Calculated properties

| Crystal | Symmetry | System | Method | Remark | Result |
|---|---|---|---|---|---|
| ordered VSnS<sub>3.5</sub>Se<sub>0.5</sub> | No. 156 | at 1 GPa | HSE06 | - | net moment 0.17 μB per atom |
| MnCo<sub>7</sub> intermetallic | No. 225 | - | PBEsol | doubtful | net moment 1.62 μB per atom |
| Cd4Hg4Se7Te | Pmm2 | - | PET-OMat-S (machine-learned potential) | - | energy of formation -0.39 eV per atom |
| Sc<sub>3</sub>IrZn<sub>2</sub> intermetallic | No. 123 | - | PET-OMat-S (machine-learned potential) | - | lowest optical phonon at the zone centre (negative if imaginary) 92.27 cm⁻¹ |
| Sb<sub>4</sub>N<sub>6</sub>O | No. 58 | - | r²SCAN | - | volume 21.4 Å³ per atom |
| Fe<sub>8</sub>Co<sub>3</sub>Pt<sub>2</sub>Ni<sub>3</sub> intermetallic | No. 38 | -0.8% biaxial strain in the (100) plane | PET-OMat-S (machine-learned potential) | - | energy relative to the unstrained cell 1.410 meV/atom; mean in-plane stress, positive in tension -2.370 GPa |
| SrCa<sub>2</sub>Ga<sub>4</sub>O<sub>9</sub> (strontium calcium gallium oxide) | No. 155 | - | PBEsol | - | mean electron mass 0.32 electron masses |
| Cd<sub>3</sub>MnS<sub>3</sub>Se | No. 38 | -1% biaxial strain in the (001) plane | PBEsol+DMFT | - | computed band gap 1.70 eV |
| Zn4SSeTe2 | I-42m | - | Stillinger-Weber (force field) | - | shear modulus (Hill average) 32.87 GPa; Young's modulus (Hill average) 87.01 GPa; elastic constant C11 121.9 GPa; elastic constant C12 73.37 GPa; elastic constant C13 62.68 GPa; elastic constant C33 103.7 GPa |
| TaCo<sub>2</sub> intermetallic | No. 139 | - | PBEsol+DMFT | - | largest lasting moment of a d shell in the paramagnet 0.800 μB; largest instantaneous moment of a d shell 1.572 μB; mass enhancement of the quasiparticles 2.518 |
| ZrNbMnFe | F-43m | - | r²SCAN | - | energy of formation 0.06 eV per atom |
| LuNb<sub>2</sub>Al<sub>4</sub> intermetallic | No. 139 | - | r²SCAN | without LO-TO splitting | top optical phonon 400 cm⁻¹ |
| Y<sub>3</sub>IrAl<sub>3</sub>SnGe | No. 174 | +0.75% uniaxial strain along [11-20] | r²SCAN | - | lattice constant a 7.118 Å; lattice constant c 4.254 Å; density 6.477 g/cm³; mean distance to the nearest neighbour 2.772 Å; shortest distance from Ge to its first shell of neighbours 2.822 Å; longest distance from Ge to its first shell of neighbours 2.994 Å |
| AgCd<sub>2</sub>AlSe<sub>4</sub> (silver cadmium aluminum selenide) | No. 8 | - | PBEsol | doubtful: the gap is so narrow that the bands may be inverted | mean electron mass 0.07 electron masses |
| Cu3NbS4 | I-42m | on the lattice of Cu3NbSe4 | r²SCAN | - | shear modulus (Hill average) 21.96 GPa; Young's modulus (Hill average) 54.12 GPa; elastic constant C11 57.45 GPa; elastic constant C12 21.02 GPa; elastic constant C13 21.78 GPa |
| ordered Mo<sub>0.75</sub>W<sub>0.25</sub>O<sub>3</sub> | No. 8 | - | LDA | doubtful | hole mass (harmonic mean over directions) 1.664 m_e |